Computed values

When one impact of a neutral 4 eV Xe atom on bare Pt(111) (incident at 45° from the normal, on a line that passes 0.97 Å from Pt at the top and 1.34 Å from Pt at the top, slab at 0 K) is calculated with r2SCAN molecular dynamics (remark: not checked against measurements; one trajectory, not a mean), the kinetic energy of the reflected Xe is 2.52 eV, the share of its energy that the reflected Xe keeps is 63.0 %, the exit angle of the reflected Xe (from the normal) is 52 degrees and the scattering angle of the reflected Xe (from its incident direction) is 83 degrees.